DFT results

| Crystal | Symmetry | System | Functional | Result |
|---|---|---|---|---|
| Hf2PdAl3 | P63/mmc | Si substituting for Al, 1 in 18 | HSE | density of states within about 0.4 eV of the Fermi level 0.585 states/eV per atom |
| rhombohedral GeSi7 | R-3m, rhombohedral | antimony substituting for silicon (next to 6 Si), site fraction 1/28 | optB88-vdW | density of states within about 0.4 eV of the Fermi level 0.455 states/eV per atom |
| hexagonal Ti2ZnN | P63/mmc, hexagonal | hafnium substituting for titanium, site fraction 1/16 | BEEF-vdW | density of states within about 0.4 eV of the Fermi level 0.555 states/eV per atom |
| Z-phase NbCrN | - | - | OFR2 | density of states within about 0.4 eV of the Fermi level 0.383 states/eV per atom |
| tetragonal Co2Ni3Si10 | I4/mmm, tetragonal | antimony substituting for silicon (site 3 of 3), Sb doping level: 10% | vdW-DF2 | density of states within about 0.4 eV of the Fermi level 0.337 states/eV per atom |
| Hf3Ge2 | P4/mbm | Re substituting for Ge, 1 in 12 | HSE | density of states within about 0.4 eV of the Fermi level 0.463 states/eV per atom |
| rhombohedral Ta5V2C7 | R-3m, rhombohedral | tungsten substituting for tantalum (site 3 of 3), W doping level: 20% | HSE | density of states within about 0.4 eV of the Fermi level 0.336 states/eV per atom |
| tetragonal MoW5Si2 | P-4m2, tetragonal | - | MS2 | density of states within about 0.4 eV of the Fermi level 0.429 states/eV per atom; energy of mixing from Mo3Si and W3Si in the Pm-3n structure 2.102 meV/atom |
| CoAsS | Pmn21 | Se substituting for S, 1 in 8 | r2SCAN+rVV10 | density of states within about 0.4 eV of the Fermi level 0.092 states/eV per atom |
| tetragonal YRhAu2 | I4/mmm, tetragonal | - | N12 | density of states within about 0.4 eV of the Fermi level 0.434 states/eV per atom |
| A15 Mo3Pt | Pm-3n | - | HSE | density of states within about 0.4 eV of the Fermi level 0.718 states/eV per atom |
| SrAgCuSi2 | I-4m2 | Zn substituting for Si, 1 in 10 | GGA-PBEsol | density of states within about 0.4 eV of the Fermi level 0.353 states/eV per atom |
| hexagonal Sc2ZrS3 | P63/mmc, hexagonal | neutral interstitial sulfur, supercell size: 36 atoms | GGA-PBEsol | density of states within about 0.4 eV of the Fermi level 0.485 states/eV per atom |
| hexagonal ZrZn3 | P63/mmc, hexagonal | neutral zirconium-site vacancy, supercell size: 24 atoms | HSE | density of states within about 0.4 eV of the Fermi level 0.344 states/eV per atom |
| A15 triniobium aluminide | - | lithium substituting for aluminum, Li doping level: 12.5% | HSE | density of states within about 0.4 eV of the Fermi level 0.963 states/eV per atom |
| hexagonal Ti2Sn | P63/mmc, hexagonal | cobalt substituting for tin, site fraction 1/12 | r²SCAN | density of states within about 0.4 eV of the Fermi level 0.922 states/eV per atom |